Crystal & Space group & System & Theory & Remark & Result & measured \\
\hline
Sc$_3$Y$_2$N$_5$ & No. 12 & (100) biaxial strain, ε = +1% & r2SCAN & - & maximum distance from N to its first-shell neighbors 2.453 Å; lattice strain Δd/d$_0$ of the (100) planes -0.451 % & - \\
TaVO$_4$ & No. 109 & (001) biaxial strain, ε = -2% & PET-OMat-S (machine-learned potential) & - & V/N 11.3 Å^3/atom & - \\
Li$_5$Sb & No. 155 & (0001) biaxial strain, ε = +1.6% & WC & - & theoretical band gap 0.00 eV & - \\
body-centered cubic sodium & - & - & PBE & - & density of states within about 0.2 eV of the Fermi energy 0.468 states/eV per atom; average electron speed at the Fermi level 10.51 10⁵ m/s; modulus of rigidity (Hill average) 2.71 GPa; isotropic Young's modulus in the Voigt–Reuss–Hill (VRH) scheme 7.28 GPa; elastic stiffness constant C$_{11}$ 8.69 GPa; elastic stiffness constant C$_{12}$ 7.34 GPa & shear modulus 2.53 GPa, Young's modulus 6.8 GPa (bcc), C11 7.32 GPa (single crystal, 298 K), C12 6.24 GPa (single crystal, 299 K, adiabatic) \\
VCaO$_3$ & No. 221 & keeping the CaSnO$_3$ lattice & revPBE & - & magnetic moment per atom 0.20 Bohr magnetons per atom & - \\
collinsite (MgCa$_2$H$_4$P$_2$O$_{10}$) & - & (001) biaxial strain, ε = -1% & PBEsol & - & maximum distance from Ca to its first-shell neighbors 2.711 Å; lattice strain Δd/d$_0$ of the (001) planes 0.662 % & - \\
lanthanum aluminate & No. 140 & - & LDA & doubtful: it includes the strain energy of another functional's geometry & formation enthalpy -3.71 eV atom⁻¹ & LaAlO3 (perovskite, R-3c): formation enthalpy -1801.6 kJ/mol (298 K) \\
RuV$_2$CoO$_6$ & No. 146 & (0001) biaxial strain, ε = -1% & PBEsol & - & density of states within about 0.2 eV of the Fermi energy 0.509 states/eV per atom; spin polarisation in the vicinity of the Fermi level 96.96 %; largest on-site spin moment 0.968 μB & - \\
Ti$_4$Ca$_2$SrBaO$_{12}$ & No. 139 & (001) biaxial strain, ε = +3% & PBE & - & lattice strain Δd/d$_0$ of the (001) planes -1.687 % & - \\
Ti3C2 MXene & P63/mmc & at 8 GPa & PW91 & doubtful & density of states within about 0.2 eV of the Fermi energy 0.280 states/eV per atom & - \\
Cu & Fm-3m & - & SevenNet-0 (machine-learned potential) & - & bulk modulus B$_0$ 143 GPa & bulk modulus 133 GPa (fcc) \\
aluminum tantalate & No. 4 & - & HSE06@PBE & - & theoretical band gap 4.84 eV & - \\
AgKO & No. 216 & - & PBE & - & lowest ω$_{opt}$(Γ) (< 0 if imaginary) 64.41 cm-1 & - \\
SnGeSTe & No. 160 & - & PET-OMat-S (machine-learned potential) & - & bulk modulus B$_0$ 30 GPa & - \\
ReMo$_2$NbS$_8$ & - & atomically thin sheet & PBE & doubtful & electron effective mass 0.65 m_e & - \\
ordered Cd$_{0.5}$Zn$_{0.5}$S & No. 156 & - & PBEsol & - & electron effective mass 0.14 m_e & - \\
ordered Hf$_{0.5}$Zr$_{0.5}$Se$_2$ & No. 11 & -3% [100] uniaxial strain, lateral dimensions fixed & PBEsol & - & electron effective mass 0.32 m_e & - \\
ordered MoSe$_{1.25}$S$_{0.75}$ & No. 8 & -0.5% uniaxial deformation along [010] & r2SCAN+D3(BJ) & doubtful & electron effective mass 0.64 m_e & - \\
Cu2ZnO4 & I41/a & - & PBEsol & - & V/N 10.2 Å^3/atom & - \\
AlInCu$_2$Se$_4$ & No. 164 & - & PBE & doubtful & elastic stiffness constant C$_{12}$ 26.83 GPa & - \\
paraelectric LiNbO3 & R-3c & - & vdW-DF-cx & doubtful: it includes the strain energy of another functional's geometry & formation enthalpy -2.73 eV atom⁻¹ & LiNbO3 (hexagonal, R3c): formation enthalpy -1365.2 kJ/mol (298 K) \\
ordered W$_{0.75}$Mo$_{0.25}$Te$_2$ & No. 187 & +1.2% uniaxial deformation along [11-20] & PBE & doubtful & directionally averaged hole effective mass (harmonic mean) 0.508 m_e & - \\
InScTe3 & - & sheet & LDA & doubtful & electron affinity χ 4.95 eV & - \\
VBiSe$_4$ & No. 187 & (0001) biaxial strain, ε = +0.5% & PBE+D3(BJ) & - & theoretical band gap 0.00 eV & - \\
ordered AlP$_{0.75}$As$_{0.25}$ & No. 38 & - & PET-OMAD-S (machine-learned potential) & - & modulus of rigidity (Hill average) 40.36 GPa; isotropic Young's modulus in the Voigt–Reuss–Hill (VRH) scheme 103.4 GPa; ν$_H$ 0.281; empirical-model Hv 6.094 GPa; polycrystalline longitudinal sound velocity 6.976 km/s; speed of sound (shear waves, polycrystal) 3.851 km/s & - \\
Al$_8$Pd$_4$Th & No. 139 & keeping the ThCu$_4$Al$_8$ lattice & AM05 & - & density of states within about 0.4 eV of the Fermi energy 0.324 states/eV per atom & - \\
AgMo$_3$S$_3$ & No. 176 & - & PBE & doubtful: it includes the strain energy of another functional's geometry & formation enthalpy -0.38 eV atom⁻¹ & - \\
Tl9Sb2AsS9 & P3m1 & +3% biaxial strain in the (11-20) plane, other dimensions held & HSE06@PBE & - & theoretical minimum vertical band gap 2.278 eV & - \\
rhombohedral aluminum carbide & No. 166 & (0001) biaxial strain, ε = +1.5% & r2SCAN & - & ΔE vs. the undeformed cell 6.864 meV atom⁻¹; mean biaxial stress (tension positive) 6.367 GPa & - \\
ordered CoGe$_{1.75}$Si$_{0.25}$ & No. 5 & - & PET-OMat-S (machine-learned potential) & - & V/N 14.4 Å^3/atom & - \\
hexagonal perovskite rubidium nickel chloride & - & (0001) biaxial strain, ε = -2.25% & r2SCAN & - & magnetic moment per atom 0.40 Bohr magnetons per atom & - \\
TaVN2 & P-6 & - & PBEsol & - & density of states within about 0.4 eV of the Fermi energy 0.234 states/eV per atom & - \\